## amorphous Al-O-N (42.9 at.% O and 14.3 at.% N, balance Al), electrons trapped by the film itself, average over sites
HSE06 results
remark: this method failed its lab check in oxides; a learned potential made the glass
double acceptor level (-1/-2) above Ev: 4.18 eV
double acceptor level (-1/-2) below Ec: 0.39 eV